Computed values

amorphous oxide with a metal composition of In:Ga:Zn = 4:1:1, O atom (bonded to 3 In and 1 Ga; to 2 In and 1 Ga without the defect; 3.38 Å from the defect) at an O vacancy (charge 0; the missing O was bonded to 2 In and 1 Ga; nearest metals In at 1.6 Å, In at 1.8 Å, Ga at 2.8 Å, In at 3.2 Å and In at 3.9 Å)
functional: LAK on r2SCAN geometries
remark: such values missed their lab check; a learned potential made the glass; includes a lasting rearrangement of the glass
quadrupole coupling C_Q of ¹⁷O: -3.54 MHz